{"formula": "orthorhombic HfO₂", "sg": "Pca2₁, no. 29", "case": "complex of the Hf vacancy and the O vacancy (V_Hf–V_O), charge -3, spin 1/2, on the O site with 3 Hf at a mean 2.10 Å, about C1 symmetry, nucleus: O with 3 Hf at 2.05 to 2.16 Å, 2.11 Å from the atom with the most spin", "xc": "DFT-HSE06", "remark": "the electron may be partly the host's own", "smallest-magnitude principal value of the ¹⁷O hyperfine tensor [MHz]": -7.46, "¹⁷O HFC principal value A_ii (second largest in magnitude) [MHz]": -7.86, "¹⁷O principal hyperfine coupling constant (largest in magnitude) [MHz]": -12.0, "core-polarisation term of the isotropic ¹⁷O HFCC [MHz]": 0.49}
{"formula": "beta-Si3N4", "sg": "P63/m", "case": "vacancy of Si next to interstitial O, charge -3, spin 1/2, about Cs symmetry, nucleus: O with 1 N at 1.33 Å, part of the defect and with the most spin", "xc": "DFT-HSE06", "smallest-magnitude principal value of the ¹⁷O hyperfine tensor [MHz]": 47.6, "¹⁷O HFC principal value A_ii (second largest in magnitude) [MHz]": 50.4, "¹⁷O principal hyperfine coupling constant (largest in magnitude) [MHz]": -262, "core-polarisation term of the isotropic ¹⁷O HFCC [MHz]": 86.8}
{"formula": "beta-Ga2O3", "sg": "C2/m", "case": "Al on Ga's site next to interstitial O, charge +1, spin 1/2, on the Ga site with 6 O at a mean 2.00 Å, about C1 symmetry, nucleus: O with 1 O at 1.31 Å and 1 Al at 1.91 Å, part of the defect and with the most spin", "xc": "DFT-HSE06", "smallest-magnitude principal value of the ¹⁷O hyperfine tensor [MHz]": 43.1, "¹⁷O HFC principal value A_ii (second largest in magnitude) [MHz]": 45.8, "¹⁷O principal hyperfine coupling constant (largest in magnitude) [MHz]": -234, "core-polarisation term of the isotropic ¹⁷O HFCC [MHz]": 76.4}
{"formula": "quartz (SiO₂)", "sg": "P3₂21, no. 154", "case": "complex of a Mg-on-Si substitution and the O vacancy (Mg_Si–V_O), charge -1, spin 1/2, about C1 symmetry, nucleus: O with 2 Si at 1.61 to 1.62 Å, 1.62 Å from the atom with the most spin", "xc": "DFT-HSE06", "smallest-magnitude principal value of the ¹⁷O hyperfine tensor [MHz]": -31.5, "¹⁷O HFC principal value A_ii (second largest in magnitude) [MHz]": -32.4, "¹⁷O principal hyperfine coupling constant (largest in magnitude) [MHz]": -70.0, "core-polarisation term of the isotropic ¹⁷O HFCC [MHz]": 9.48}
{"formula": "InGaZnO4", "sg": "P2/m", "case": "Al on Ga's site next to N on O's site, Ga and Zn ordered in rows, charge +2, spin 1/2, on the O site with 2 Ga and 2 Zn at a mean 1.99 Å, about Cs symmetry, nucleus: O with 1 N at 1.37 Å, 1 Al at 2.04 Å and 1 In at 2.23 Å, 1.37 Å from the atom with the most spin", "xc": "DFT-HSE06", "smallest-magnitude principal value of the ¹⁷O hyperfine tensor [MHz]": 23.8, "¹⁷O HFC principal value A_ii (second largest in magnitude) [MHz]": 26.4, "¹⁷O principal hyperfine coupling constant (largest in magnitude) [MHz]": -155, "core-polarisation term of the isotropic ¹⁷O HFCC [MHz]": 49.8}
{"formula": "theta-Al₂O₃", "sg": "C2/m, no. 12", "case": "Al vacancy (V_Al), charge +1, spin 1, on the Al site with 4 O at a mean 1.77 Å, about C1 symmetry, nucleus: O with 2 Al at 1.89 to 1.90 Å, with the most spin", "xc": "DFT-HSE06", "remark": "the state is in doubt", "smallest-magnitude principal value of the ¹⁷O hyperfine tensor [MHz]": 42.8, "¹⁷O HFC principal value A_ii (second largest in magnitude) [MHz]": 43.4, "¹⁷O principal hyperfine coupling constant (largest in magnitude) [MHz]": -157, "core-polarisation term of the isotropic ¹⁷O HFCC [MHz]": 55.9}
{"formula": "monoclinic ZrO₂", "sg": "P2₁/c, no. 14", "case": "Ge-on-Zr substitution (Ge_Zr), charge -1, spin 1/2, about C1 symmetry, nucleus: O with 3 Zr at 2.10 to 2.20 Å, 2.47 Å from the atom with the most spin", "xc": "DFT-HSE06", "remark": "this charge is never the stable one", "smallest-magnitude principal value of the ¹⁷O hyperfine tensor [MHz]": -26.3, "¹⁷O HFC principal value A_ii (second largest in magnitude) [MHz]": -26.4, "¹⁷O principal hyperfine coupling constant (largest in magnitude) [MHz]": -49.3, "core-polarisation term of the isotropic ¹⁷O HFCC [MHz]": 5.77}
{"formula": "rutile (TiO₂)", "case": "complex of a H interstitial defect and a H interstitial defect (Hᵢ–Hᵢ), charge 0, spin 1, about C1 symmetry, nucleus: O with 3 Ti at 1.88 to 2.03 Å, 2.03 Å from the atom with the most spin", "xc": "DFT-HSE06", "smallest-magnitude principal value of the ¹⁷O hyperfine tensor [MHz]": 0.35, "¹⁷O HFC principal value A_ii (second largest in magnitude) [MHz]": 3.94, "¹⁷O principal hyperfine coupling constant (largest in magnitude) [MHz]": 4.97, "core-polarisation term of the isotropic ¹⁷O HFCC [MHz]": -0.62}
{"formula": "wurtzite ZnO", "sg": "P63mc", "case": "Ru on Zn's site, charge +3, spin 1/2, about Cs symmetry, nucleus: O with 3 Zn at 1.96 to 1.99 Å and 1 Ru at 2.08 Å, 2.08 Å from the atom with the most spin", "xc": "DFT-HSE06", "smallest-magnitude principal value of the ¹⁷O hyperfine tensor [MHz]": -0.07, "¹⁷O HFC principal value A_ii (second largest in magnitude) [MHz]": 4.21, "¹⁷O principal hyperfine coupling constant (largest in magnitude) [MHz]": 6.17, "core-polarisation term of the isotropic ¹⁷O HFCC [MHz]": -0.42}
{"formula": "HfSiO4", "sg": "I41/amd", "case": "N on O's site next to interstitial H, charge +1, spin 1/2, about C1 symmetry, nucleus: O with 1 Si at 1.61 Å and 2 Hf at 2.18 to 2.26 Å, 2.54 Å from the atom with the most spin", "xc": "DFT-HSE06", "remark": "this charge is never the stable one", "smallest-magnitude principal value of the ¹⁷O hyperfine tensor [MHz]": -0.09, "¹⁷O HFC principal value A_ii (second largest in magnitude) [MHz]": -0.28, "¹⁷O principal hyperfine coupling constant (largest in magnitude) [MHz]": -23.1, "core-polarisation term of the isotropic ¹⁷O HFCC [MHz]": 6.05}
{"formula": "monoclinic ordered Hf₀.₅Zr₀.₅O₂", "sg": "Pc, no. 7", "case": "Ga-on-Hf substitution (Ga_Hf), polar orthorhombic phase, Hf and Zr in alternate (001) planes, charge -2, spin 1/2, about C1 symmetry, nucleus: O with 1 Ga at 1.96 Å, 1 Hf at 2.07 Å and 1 Zr at 2.09 Å, 1.96 Å from the atom with the most spin", "xc": "DFT-HSE06", "remark": "this charge is never the stable one", "smallest-magnitude principal value of the ¹⁷O hyperfine tensor [MHz]": -83.4, "¹⁷O HFC principal value A_ii (second largest in magnitude) [MHz]": -83.8, "¹⁷O principal hyperfine coupling constant (largest in magnitude) [MHz]": -112, "core-polarisation term of the isotropic ¹⁷O HFCC [MHz]": 6.30}
{"formula": "bixbyite In₂O₃", "sg": "Ia3̄, no. 206", "case": "Mn-on-In substitution (Mn_In), charge 0, spin 2, on the In site with 6 O at a mean 2.19 Å, about C2 symmetry, nucleus: O with 3 In at 2.10 to 2.18 Å and 1 Mn at 2.30 Å, 2.3 Å from the atom with the most spin, mean of 2 alike", "xc": "DFT-HSE06", "smallest-magnitude principal value of the ¹⁷O hyperfine tensor [MHz]": -8.73, "¹⁷O HFC principal value A_ii (second largest in magnitude) [MHz]": -9.05, "¹⁷O principal hyperfine coupling constant (largest in magnitude) [MHz]": -15.6, "core-polarisation term of the isotropic ¹⁷O HFCC [MHz]": 1.48}
{"formula": "Si2N2O", "sg": "Cmc21", "case": "vacancy of O next to a vacancy of Si, charge -3, spin 1/2, about C1 symmetry, nucleus: O with 2 Si at 1.63 Å, 4.28 Å from the atom with the most spin", "xc": "DFT-HSE06", "smallest-magnitude principal value of the ¹⁷O hyperfine tensor [MHz]": -3.13, "¹⁷O HFC principal value A_ii (second largest in magnitude) [MHz]": -3.23, "¹⁷O principal hyperfine coupling constant (largest in magnitude) [MHz]": -5.36, "core-polarisation term of the isotropic ¹⁷O HFCC [MHz]": 0.47}
{"formula": "tetragonal SrTiO3", "sg": "I4/mcm", "case": "Al on Ti's site, charge +1, spin 1, about C1 symmetry, nucleus: O with 2 Ti at 1.96 Å and 2 Sr at 2.62 to 2.71 Å, 2.71 Å from the atom with the most spin, mean of 2 alike", "xc": "DFT-HSE06", "remark": "some of the distortion may be the host's own", "smallest-magnitude principal value of the ¹⁷O hyperfine tensor [MHz]": 0.30, "¹⁷O HFC principal value A_ii (second largest in magnitude) [MHz]": 0.38, "¹⁷O principal hyperfine coupling constant (largest in magnitude) [MHz]": -15.1, "core-polarisation term of the isotropic ¹⁷O HFCC [MHz]": 4.41}